Simulation summary

InGaZnO₄ in the amorphous state, Zn atom (bonded to 3 O; to 4 O without the defect; 2.71 Å from the defect) at interstitial H (charge -1; as a hydroxyl; nearest metals Ga at 2.5 Å, Ga at 2.7 Å, In at 2.7 Å, Zn at 2.7 Å and Ga at 2.8 Å)
functional: HSE06 on r2SCAN geometries
remark: such values missed their lab check; a learned potential made the glass; it may ionize in a larger cell; metals trap two of the electrons, and in HSE06 such forms are almost never as stable as charge +1; includes a lasting rearrangement of the glass
⁶⁷Zn NQCC (C_Q): 52.6 MHz